Calculated properties

| crystal | space group | theory | computed min. direct gap [eV] |
|---|---|---|---|
| monoclinic CaBiO₂Cl | P2₁/m | r²SCAN+rVV10 | 4.25 |